First-principles data

When the SrZrO$_3$–LaScO$_3$ heterointerface on a (001) LaScO$_3$ substrate is calculated with a dielectric-dependent hybrid + spin-orbit coupling, the valence-band offset (first layer minus the second layer) is -0.536 eV, the theoretical band gap E$_g$ of the first layer is 5.902 eV and the theoretical band gap E$_g$ of the second layer is 6.168 eV. When the InGaP (In content 31.25%)–ZnMgSe (Zn content 87.5%) heterointerface on a (110) In$_{0.3125}$Ga$_{0.6875}$P substrate is calculated with HSE06 + spin-orbit coupling, the valence-band offset (first layer minus the second layer) is 0.482 eV, the theoretical band gap E$_g$ of the first layer is 2.149 eV and the theoretical band gap E$_g$ of the second layer is 2.424 eV. We ran HSE06 + spin-orbit coupling on the ZnMgS (Zn content 6.25%)–In$_{0.5625}$Al$_{0.125}$Ga$_{0.3125}$P heterointerface on a (110) Ge substrate and found that its valence-band offset (first layer minus the second layer) is -2.023 eV, its theoretical band gap E$_g$ of the first layer is 4.373 eV and its theoretical band gap E$_g$ of the second layer is 2.006 eV. When Ge/In0.0625Al0.125Ga0.8125P0.875Sb0.125 on Ge(110) is calculated with HSE06 + spin-orbit coupling, the valence-band offset (first layer minus the second layer) is 0.736 eV, the theoretical band gap E$_g$ of the first layer is 0.716 eV and the theoretical band gap E$_g$ of the second layer is 1.750 eV. When GaSb/Hg0.3125Zn0.6875Se0.5Te0.5 on GaSb(110) is calculated with HSE06 + spin-orbit coupling, the valence-band offset (first layer minus the second layer) is 0.757 eV, the theoretical band gap E$_g$ of the first layer is 0.593 eV and the theoretical band gap E$_g$ of the second layer is 0.952 eV. We ran a dielectric-dependent hybrid + spin-orbit coupling on the Sr$_{0.5}$Ca$_{0.5}$SnO$_3$–KTa$_{0.5}$Nb$_{0.5}$O$_3$ heterointerface on a (001) SrTiO$_3$ substrate and found that its valence-band offset (first layer minus the second layer) is -0.515 eV, its theoretical band gap E$_g$ of the first layer is 4.999 eV and its theoretical band gap E$_g$ of the second layer is 3.378 eV. We ran a dielectric-dependent hybrid + spin-orbit coupling on Sr0.5Pb0.5HfO3/BaZr0.25Ti0.75O3 on Sr0.5Pb0.5HfO3(001) and found that its valence-band offset (first layer minus the second layer) is 0.499 eV, its theoretical band gap E$_g$ of the first layer is 4.271 eV and its theoretical band gap E$_g$ of the second layer is 3.329 eV. When the ZnSSe (Se content 93.75%)–Ge heterointerface on a (110) GaAs substrate is calculated with HSE06 + spin-orbit coupling, the valence-band offset (first layer minus the second layer) is -1.577 eV, the theoretical band gap E$_g$ of the first layer is 2.326 eV and the theoretical band gap E$_g$ of the second layer is 0.711 eV.